DFT results

r²SCAN+rVV10 run on single Cs atom on free-standing graphene with a mono-H-terminated divacancy (4 rim atoms, one H each), relaxed adsorption geometry (remark: the spin state depends on the k-mesh) finished: Hirshfeld moment of Cs = 0.01 μB, net spin moment = 0.95 μB